{"formula": "MgGeN2", "sg": "I-42d", "xc": "DFT-r2SCAN", "volume [Å³ per atom]": 12}